Simulation summary

Compound	System	Theory	Remark	Result
amorphous HfO2 with 6.7 OH per nm²	reaction O-H* + HfCl4 → O-HfCl3* + HCl at a full inhibitor layer of 1-hexyne (bound by BuCCH + OH* → C6H9* + H2O; 5.0 per nm²), less one molecule per cell,, 1.19 nm² cell, gas at 10 Pa	transition-state theory on ωB97M-V//r2SCAN+rVV10	not checked against measurements; from a constrained structure, not a true saddle; one patch of a glass that a learned potential made; the separated products may be too high; the true top may be higher; with estimated vibrations	log10 of the net rate per site in s⁻¹, ignoring competing reactions (150 °C) 4.1; log10 of the net rate per site in s⁻¹, ignoring competing reactions (250 °C) 3.8; log10 of the net rate per site in s⁻¹, ignoring competing reactions (350 °C) 3.2
bare Cu(111) slab	hydridodimethylaluminium adsorbed on a full inhibitor layer of aniline (bound by aniline → C6H6N* + ½ H2; 5.4 per nm²), less one molecule per cell,, 1.48 nm² cell	rev-vdW-DF2//r2SCAN+rVV10	not checked against measurements	molecular adsorption energy (negative if bound) -0.51 eV
methylated amorphous SiO₂ with 2.8 Si-CH₃/nm² and 1.4 OH/nm² (model of SiOCH)	reaction C2H3O2* + N2H4 → AcOH + NHNH2* at a full inhibitor layer of acetic acid (bound by AcOH + OH* → C2H3O2* + H2O; 0.7 per nm²), 1.45 nm² cell, gas at 10 Pa	transition-state theory on optB88-vdW//r2SCAN+rVV10	r2SCAN+rVV10 missed its lab check on layers' densities and losses; a higher saddle may lie on the way; one patch of a glass that a learned potential made; the slab may have a lower form	Arrhenius activation energy of the reaction from the adsorbed state (250 °C) 0.66 eV; log10 of the rate constant of the reaction from the adsorbed state in s⁻¹ (250 °C) 6.2; log10 of the reverse rate constant in s⁻¹ (250 °C) 9.4; log10 of the reaction probability per collision (250 °C) -6.5
bare W(110)	MoCl5 adsorbed on a full inhibitor layer of butylsilane (bound by SiH3(nBu) → SiC4H11* + ½ H2; 4.7 per nm²), less one molecule per cell,, 1.48 nm² cell	optB88-vdW//r2SCAN+rVV10	not checked against measurements; the adsorbed precursor is ionized, so this holds only at about one per cell; the reference layer relaxed to a lower form	molecular adsorption energy (negative if bound) -2.02 eV
clean TiN(100)	reaction MoO2Cl2 → MoO2Cl* + Cl* at a full inhibitor layer of benzaldehyde (bound by benzaldehyde → benzaldehyde*; 2.2 per nm²), less one molecule per cell,, 1.78 nm² cell, gas at 10 Pa	transition-state theory on rev-vdW-DF2//r2SCAN+rVV10	not checked against measurements; the product can fall back, so it assumes a further step that takes 1 s; with estimated vibrations	log10 of the net rate per site in s⁻¹, ignoring competing reactions (250 °C) -7.6; log10 of the net rate per site in s⁻¹, ignoring competing reactions (400 °C) -5.7; log10 of the net rate per site in s⁻¹, ignoring competing reactions (550 °C) -4.4
bare Ru(0001) slab	reaction Cu(dmap)2 → C10H23CuN2O2* + H* (by C-H scission; Cu(dmap)2 = bis(1-dimethylamino-2-propoxo)copper), 1.57 nm² cell	optB88-vdW//r2SCAN+rVV10	r2SCAN+rVV10 missed its lab check on barriers; other bonds change too; the adsorbed molecule has a nearly broken bond	activation barrier (from the adsorbed state) 0.87 eV